Simulation summary

At the DFT (PBEsol) level, C2In2Mn3V (space group P3m1, trigonal) shows a K_0 of 155 GPa.

According to r2SCAN meta-GGA, AlBeInTe4 (space group I-4, tetragonal) has a ΔE_f of -0.50 eV atom⁻¹.

At the DFT-LDA level, NbRuN2 (space group Pmc21) shows an electronic DOS in a window of about ±0.2 eV centered on the Fermi energy of 0.485 states/eV per atom.

At the DFT (PBEsol) level, Cl4I2Tl2Zr (space group C2/m, monoclinic) shows a K_0 of 13 GPa.

At the HSE06 hybrid DFT level, CoPd2Pt2 (space group I4mm, tetragonal) shows an electronic DOS in a window of about ±0.2 eV centered on the Fermi energy of 0.562 states/eV per atom, an electron spin polarization in an energy window around E_F of -45.48 % and a largest local magnetic moment (spin contribution) of 2.459 Bohr magnetons.

At the DFT-LDA level, MgTiO3 (space group C2/m) (remark: doubtful) shows an average electron effective mass of 1.58 m_e.

At the PET-OMat-S (machine-learned potential) level, ordered CdSe0.2Te0.8 (space group R3m, rhombohedral) shows a V/N of 35.0 Å³ per atom.

According to HSE06 hybrid DFT, Hf2Mg (space group C2/m, monoclinic) has a V/N of 22.8 Å³ per atom.

At the r2SCAN meta-GGA level, ordered YTe0.5Se0.5 (space group R3m, rhombohedral) (under uniaxial strain of -1.5% in the [11-20] direction) shows a V/N of 26.4 Å³ per atom.

According to r2SCAN meta-GGA, Ge4HfNi4Ti2Zr (space group Pm, monoclinic) (sheared by +3.38% between the [010] and [001] axes) has a strain energy per atom of 5.144 meV atom⁻¹ and a shear stress τ of 3.099 GPa.

At the DFT-LDA level, CMgN2 (space group P6_3/mmc, hexagonal) shows a calculated smallest valence-to-conduction band gap at the same k-point of 3.918 eV.

At the DFT (PBEsol) level, AuBaSbSr (space group F-43m, cubic) shows a K_0 of 40 GPa.

According to r2SCAN meta-GGA, CW2Zr (space group P6_3/mmc, hexagonal) has a V/N of 15.0 Å³ per atom.

According to PET-OMat-S (machine-learned potential), Al3La3RhSn2 (space group P-62m, hexagonal) has a Voigt–Reuss–Hill shear modulus of 35.49 GPa, a Young's modulus (Voigt–Reuss–Hill average) of 90.40 GPa, a C11 of 91.38 GPa, a C12 of 45.35 GPa, a C13 of 52.75 GPa and a C33 of 123.1 GPa.

At the DFT (PBEsol) level, ordered Ga0.5Al0.5Sb (space group C2/m, monoclinic) shows a V/N of 29.2 Å³ per atom.

At the GFN1-xTB (tight binding) level, rutile O2Ru (-2.25% biaxial strain parallel to (001)) shows a lowest q = 0 optical phonon frequency ν_opt (minus sign if imaginary) of 153.2 cm⁻¹.